Calculated properties

Sb$_{2}$S$_{3}$ (space group C2/m, monoclinic) by r2SCAN+rVV10 => density 4.43 g/cm³, energy above competing phases 69 meV/atom, cohesive energy 3.21 eV/atom; vs experiment: Sb2S3 (Pnma): density 4.562 g/cm³, cohesive energy 3.12 eV per atom (heats of formation)
nickel iron titanium oxide NiFe$_{2}$TiO$_{6}$ (space group R3, rhombohedral) by r2SCAN+U => density 5.15 g/cm³, energy above competing phases 28 meV/atom
Si4H11Cl3 (space group P1) by r2SCAN+D4 => density 1.34 g/cm³
Dy$_{2}$O$_{2}$Te (space group I4/mmm, tetragonal) by DFT-PBE => density 8.31 g/cm³, energy above competing phases -105 meV/atom
Ti2TcOs (space group Fm-3m) by DFT-r2SCAN => density 10.86 g/cm³, energy above competing phases -30 meV/atom, cohesive energy 6.64 eV/atom, states at Fermi level 0.77 per eV per atom
calcium platinum germanide Ca$_{2}$PtGe$_{3}$ (space group P6/mmm, hexagonal) by DFT-r2SCAN => density 6.25 g/cm³, energy above competing phases -40 meV/atom, cohesive energy 4.40 eV/atom, states at Fermi level 0.23 per eV per atom
K$_{2}$H$_{4}$Si$_{3}$B$_{2}$O$_{12}$ (space group Fdd2, orthorhombic) by r2SCAN+rVV10 => density 2.52 g/cm³, energy above competing phases 33 meV/atom, cohesive energy 5.50 eV/atom
NbNi$_{8}$Ga intermetallic (space group P4/m, tetragonal) by DFT (LDA) => density 9.62 g/cm³, states at Fermi level 0.89 per eV per atom
Li2MnSn (space group Fm-3m) by DFT-PBE => density 4.69 g/cm³, energy above competing phases 253 meV/atom, cohesive energy 2.61 eV/atom, states at Fermi level 0.30 per eV per atom
ytterbium boride YbB$_{6}$ (space group Pm$\bar{3}$m, cubic) by DFT-PBE => density 5.64 g/cm³, energy above competing phases -52 meV/atom, cohesive energy 6.01 eV/atom, states at Fermi level 0.26 per eV per atom; vs experiment: density 5.54 g/cm³ (X-ray density)
TbInF6 (space group Fm-3m) by DFT-r2SCAN => density 4.17 g/cm³, energy above competing phases 66 meV/atom
indium fluoride InF (space group P4/nmm, tetragonal), without spin polarization by r2SCAN+U => density 5.58 g/cm³, states at Fermi level 0.02 per eV per atom
paramontroseite VO$_{2}$ (space group Pnma, orthorhombic) by DFT-r2SCAN => density 4.35 g/cm³, energy above competing phases 68 meV/atom, cohesive energy 6.02 eV/atom, states at Fermi level 0.41 per eV per atom; vs experiment: density 4 g/cm³ (paramontroseite, orthorhombic); VO2 (P21/c): cohesive energy 5.96 eV per atom (heats of formation)
wurtz-stannite Li$_{2}$CdSiS$_{4}$ by DFT-r2SCAN => density 2.84 g/cm³, energy above competing phases -33 meV/atom, cohesive energy 3.73 eV/atom; vs experiment: density 2.88 g/cm³ (orthorhombic, X-ray density)
SrCuScTe3 (space group Cmcm) by r2SCAN+rVV10 => density 5.83 g/cm³, energy above competing phases -10 meV/atom, cohesive energy 4.27 eV/atom
palladium bromide PdBr$_{2}$ (space group Pnnm, orthorhombic) by DFT-r2SCAN => density 4.97 g/cm³, cohesive energy 2.66 eV/atom; vs experiment: PdBr2 (P21/c): cohesive energy 2.47 eV per atom (heats of formation); PdBr2 (amorphous): density 5.173 g/cm³ (288 K)
AlGeSbO$_{6}$ (space group P4$_{2}$nm, tetragonal) by DFT-r2SCAN => density 5.93 g/cm³, energy above competing phases -16 meV/atom, cohesive energy 5.17 eV/atom
samarium protactinium oxide SmPaO$_{4}$ (space group I4$_{1}$/amd, tetragonal) by DFT-r2SCAN => density 9.23 g/cm³, energy above competing phases 12 meV/atom
Mn$_{3}$O$_{2}$F$_{2}$ (space group C2/m, monoclinic) by r2SCAN+U => density 4.36 g/cm³
niobium iron phosphide NbFeP (space group Pnma, orthorhombic) by DFT-r2SCAN => density 7.91 g/cm³, energy above competing phases -49 meV/atom, cohesive energy 5.61 eV/atom, states at Fermi level 0.26 per eV per atom
rubidium copper fluoride Rb$_{2}$CuF$_{4}$ (space group P2$_{1}$/c, monoclinic) by r2SCAN+rVV10 => density 4.16 g/cm³, energy above competing phases 65 meV/atom, cohesive energy 3.86 eV/atom
Y2Zn3N4 (space group P3m1) by DFT-r2SCAN => density 6.19 g/cm³, cohesive energy 4.45 eV/atom
scandium nickel antimonide Sc$_{9}$Ni$_{2}$Sb$_{9}$ (space group P$\bar{1}$, triclinic), without spin polarization by DFT-r2SCAN => density 5.68 g/cm³, cohesive energy 4.46 eV/atom, states at Fermi level 0.19 per eV per atom
chalcopyrite BeSiN$_{2}$ by DFT-PBE => density 3.19 g/cm³, energy above competing phases 1 meV/atom, cohesive energy 5.91 eV/atom; vs experiment: BeSiN2 (wurtzite, P63mc): density 3.24 g/cm³ (X-ray density)